Calculations on the band of the symmetric B-H stretch of BH2 bonded to two Si (one mode per cell) at the reacting site after the step B2H6(g) → BH3* + BH3(g) (at the two atoms of one dimer (bare Si and bare Si)) on otherwise H-terminated Si(001)-2×1 (A_cell = 2.4 nm²) with r2SCAN+rVV10 (remark: not checked against measurements; the product may have lower forms) yield an IR intensity per cell with the field normal to the surface of 22 km/mol.
Calculations on the band of the rock of NH2 bonded to Si (mixed with the antisymmetric Si-N stretch of NH bonded to two Si; the 3rd highest in wavenumber of 3 such; one mode per cell) at the reacting site before the step N-H* + N-Hf(NH2)3* → (N)2Hf(NH2)2* + NH3 (earlier: HfCl4 binds at N-H and loses Cl as HCl, then NH3 replaces the grafted group's Cl with NH2, releasing HCl (three times)) on β-Si₃N₄(0001) with 6.0 NH₂/nm² and 6.0 NH/nm² (A_cell = 1.5 nm²) with r2SCAN+rVV10 (remark: not checked against measurements; less sure, as it couples to atoms that were held) yield an IR intensity per cell with the field normal to the surface of 0.1 km/mol.
Calculations on the band of the antisymmetric C-H stretch of CH3 bonded to Si (the lower in wavenumber of 2 such; one mode per cell) at the reacting site after the step O-H* + O-SiMe2(NMe2)* → (O)2SiMe2* + HNMe2 (earlier: SiMe2(NMe2)2 binds at O-H and loses NMe2 as HNMe2) on amorphous InGaZnO4 with 6.9 OH per nm² (1.2 nm² cell) with PBEsol (remark: not checked against measurements; one small patch, and a learned potential made the glass; the product may have lower forms; rough, from few k-points) yield an absolute IR intensity A per cell (E ∥ surface, both directions summed) of 8.9 km/mol.
With PBEsol, we obtain for the band of the symmetric Cu-O stretch of O bonded to two Cu and Mo (one mode per cell) at the reacting site after the step MoO2Cl2 → MoO2Cl* + Cl* on bare Cu(110) (1.1 nm² cell) (remark: not checked against measurements; the product may have lower forms) an IR intensity per cell with the field normal to the surface of 1.5 km/mol.
With rev-vdW-DF2, we obtain for the band of the C-H stretch of CH3 bonded to three Mo (one mode per cell) at the reacting site before the step Me* → CH2* + H* (earlier: Me is adsorbed alone) on bare Mo(110) (1.1 nm² cell) (remark: not checked against measurements) an IR intensity per cell with the field normal to the surface of 0.1 km/mol.
With r2SCAN+rVV10, we obtain for the band of the O-H stretch of weakly hydrogen-bonded OH bonded to Si (the lower in wavenumber of 2 such; 2 modes per cell) at the reacting site before the step O-H* + SiMe2(NMe2)2 → O-SiMe2(NMe2)* + HNMe2 on Q³ α-cristobalite SiO₂(101) surface (4.9 SiOH nm⁻²) (A_cell = 1.6 nm²) (remark: not checked against measurements) an IR intensity per cell with the field normal to the surface of 35 km/mol.
With rev-vdW-DF2, we obtain for the band of the antisymmetric C-H stretch of CH3 bonded to N (the higher in wavenumber of 2 such; 6 modes per cell) at the reacting site after the step Hf(NEtMe)4 → Hf(NEtMe)3* + NEtMe* on bare Ge(100), with buckled dimers (p(2×2)) (1.3 nm² cell) (remark: not checked against measurements; the product may have lower forms) an IR intensity per cell with the field normal to the surface of 21 km/mol.
Calculations on the band of the antisymmetric C-H stretch of CH3 bonded to Si (the lower in wavenumber of 2 such; 4 modes per cell) at the reacting site after the step SiMe3(NMe2) → SiMe3* + NMe2* on pristine Al(111) (A_cell = 1.1 nm²) with PBEsol (remark: not checked against measurements; the product may have lower forms) yield an IR intensity per cell with the field normal to the surface of 11 km/mol.
With r2SCAN+rVV10, we obtain for the band of the C-H stretch of CH3 bonded to Ru and Si (the 2nd highest in wavenumber of 3 such; one mode per cell) at the reacting site before the step Cl* + SiMe3* → SiMe3Cl (earlier: SiMe3Cl dissociates at its bond to Cl) on pristine Ru(0001) (A_cell = 1.0 nm²) (remark: not checked against measurements) an IR intensity per cell with the field normal to the surface of 0.2 km/mol.
Calculations on the band of the twist of NH2 bonded to two Ir (the lower in wavenumber of 2 such; one mode per cell) at the reacting site after the step N2H4 → NH2* + NH2* (N2H4 dissociates at its N-N bond) on pristine Ir(111) (A_cell = 1.0 nm²) with rev-vdW-DF2 (remark: not checked against measurements; the product may have lower forms) yield an IR intensity per cell with the field normal to the surface of 0.0 km/mol.
Calculations on the band of the scissor of SH2 bonded to Zn (3 modes per cell) at the reacting site before the step S-H* + HfCl4 → S-HfCl3* + HCl on zinc-blende ZnS(110), with one H2S for each top Zn, a third of them split into SH and H (1.2 nm² cell) with rev-vdW-DF2 (remark: not checked against measurements) yield an IR intensity per cell with the field normal to the surface of 2.5 km/mol.
Calculations on the band of the bend of NH bonded to Al and Hf (mixed with the Hf-N stretch of NH bonded to Al and Hf; the higher in wavenumber of 2 such; one mode per cell) at the reacting site after the step N-H* + HfCl4 → N-HfCl3* + HCl on AlN(101̄0) slab with a single H adsorbed on every top-layer N and a single NH₂ on every top-layer Al (A_cell = 0.9 nm²) with PBEsol (remark: not checked against measurements; the product may have lower forms; rough, from few k-points) yield an absolute IR intensity A per cell (E ∥ surface, both directions summed) of 250 km/mol.
Calculations on the band of the Si-O stretch of O bonded to Hf and Si (mixed with the Si-O stretch of OH bonded to Si; one mode per cell) at the reacting site after the step O-H* + HfCl4 → O-HfCl3* + HCl on 4H-SiC(0001), with one OH on each top Si atom (1.0 nm² cell) with PBEsol (remark: not checked against measurements; an idealized termination; the product may have lower forms) yield an IR intensity per cell with the field normal to the surface of 260 km/mol.
Calculations on the band of the symmetric C-H stretch of CH3 bonded to Si (3 modes per cell) at the reacting site after the step SiMe3(NMe2) → SiMe3* + NMe2* on O/W(110) (2×1), 0.5 ML in threefold hollow sites (A_cell = 1.1 nm²) with rev-vdW-DF2 (remark: not checked against measurements; the product may have lower forms) yield an IR intensity per cell with the field normal to the surface of 7.5 km/mol.
With r2SCAN+rVV10, we obtain for the band of the Si-Si stretch of SiH bonded to two Cl and Si (mixed with the symmetric Si-Cl stretch of Cl bonded to Si; motion of the slab's own bonds; one mode per cell) at the reacting site after the step SiH2Cl2(g) → SiHCl2* + H* (at the two atoms of one dimer (bare Si and bare Si)) on 2×1 reconstruction of clean Si₀.₇₅Ge₀.₂₅(001) (A_cell = 2.4 nm²) (remark: not checked against measurements; the product may have lower forms) an IR intensity per cell with the field normal to the surface of 5.8 km/mol.
Calculations on the band of the O-H stretch of OH bonded to two Hf (2 modes per cell) at the reacting site after the step O-H* + O-HfCl3* → (O)2HfCl2* + HCl (earlier: HfCl4 binds at O-H and loses Cl as HCl; one surface proton had also moved) on hydroxylated monoclinic HfO2(001), with 7.6 bridging OH per nm² (1.1 nm² cell) with r2SCAN+rVV10 (remark: not checked against measurements; the product may have lower forms) yield an IR intensity per cell with the field normal to the surface of 17 km/mol.
Calculations on the band of the bend of CH bonded to three C (mixed with the motion of the slab's own bonds; 8 modes per cell) at the reacting site after the step C-H* + Hf(NMe2)4 → C-Hf(NMe2)3* + HNMe2 on diamond(111) with 1 ML of H (one on each surface C atom) (A_cell = 0.9 nm²) with r2SCAN+rVV10 (remark: not checked against measurements; the product may have lower forms) yield an IR intensity per cell with the field normal to the surface of 1.4 km/mol.
Calculations on the band of the antisymmetric C-H stretch of CH3 bonded to Si (6 modes per cell) at the reacting site before the step O-SiMe3* + AlMe3 → O-AlMe2* + SiMe4 (earlier: SiMe3(NMe2) binds at O-H and loses NMe2 as HNMe2) on hydroxylated α-Al₂O₃(0001) with a bridging OH density of 15.3 nm⁻² (A_cell = 1.4 nm²) with r2SCAN+rVV10 (remark: not checked against measurements) yield an IR intensity per cell with the field normal to the surface of 32 km/mol.
Calculations on the band of the antisymmetric C-H stretch of CH3 bonded to Si (the higher in wavenumber of 2 such; one mode per cell) at the reacting site after the step SiMe3(NMe2) → SiMe3* + NMe2* on bare hexagonal La₂O₃(0001) (A_cell = 1.2 nm²) with PBEsol (remark: not checked against measurements; the product may have lower forms; rough, from few k-points) yield an absolute IR intensity A per cell (E ∥ surface, both directions summed) of 1.7 km/mol.